{"formula": "HfCo2", "sg": "Fd-3m", "case": "at 9 GPa", "xc": "DFT-PBE", "lowest optical phonon at the zone centre (negative if imaginary) [cm⁻¹]": 106.4}
{"formula": "Co7Pd3", "sg": "P3m1", "case": "+0.5% uniaxial strain along [1-100]", "xc": "MEAM (force field)", "volume [Å³ per atom]": 12}
{"formula": "hexagonal NbTaTe4", "sg": "P-6m2, hexagonal", "case": "-2% equibiaxial strain in (0001)", "xc": "DFT (LDA)", "density of states within about 0.2 eV of the Fermi level [states/eV per atom]": 1.024}
{"formula": "tetragonal B3P2As", "sg": "I-4m2, tetragonal", "case": "uniaxial strain ∥ [100]: +0.5%", "xc": "r2SCAN+D3(BJ)", "hole mass (harmonic mean over directions) [m_e]": 0.253, "energy relative to the unstrained cell [meV/atom]": 0.276, "uniaxial stress, positive in tension [GPa]": 1.876}
{"formula": "monoclinic Sn2GeSiO8", "sg": "P2/m, monoclinic", "case": "+1.5% equibiaxial strain in (001)", "xc": "r2SCAN+D3(BJ)", "computed band gap [eV]": 1.7}
{"formula": "trigonal Sn2NiPt", "sg": "P-3m1, trigonal", "xc": "PET-OMat-S (machine-learned potential)", "elastic constant C44 [GPa]": 62.51, "Poisson's ratio (Hill average)": 0.337, "longitudinal speed of sound in a polycrystal [km/s]": 4.022, "transverse speed of sound in a polycrystal [km/s]": 1.994, "elastic Debye temperature [K]": 249.2}
{"formula": "rhombohedral Zr5C3Si2", "sg": "R-3m, rhombohedral", "case": "P = 6 GPa", "xc": "PET-OMat-S (machine-learned potential)", "volume [Å³ per atom]": 15}
{"formula": "rhombohedral CdCaF4", "sg": "R-3m, rhombohedral", "xc": "HSE06@PBE", "computed band gap [eV]": 6.3}
{"formula": "orthorhombic Ta2O5", "sg": "Cmmm, orthorhombic", "case": "P = 7.5 GPa", "xc": "GW (G0W0@PBEsol)", "computed band gap [eV]": 3.6, "experimental value": "Ta2O5 (phase not stated) at ambient pressure: band gap = 4.0 eV (approximate)"}
{"formula": "monoclinic Sn2GeSeTe2", "sg": "P2_1/m, monoclinic", "xc": "PET-OMat-S (machine-learned potential)", "formation energy [eV per atom]": -0.3}
{"formula": "rhombohedral TlYSSe", "sg": "R3m, rhombohedral", "xc": "DFT-PBE", "formation energy [eV per atom]": -1.5}
{"formula": "hexagonal CuNiMg4", "sg": "P6_222, hexagonal", "xc": "DFT-PBE", "largest spin moment on one atom [μB]": 0.000}